Calculated properties

Q: What does optB88-vdW give for γ-TeO2 (under +4.5% shear between [010] and [001]) (remark: doubtful: it relaxed to a cell whose proportions differ from the given one's by over 8%)?
A: The ΔE vs. the undeformed cell is 5.038 meV per atom and the τ_shear is 2.273 GPa.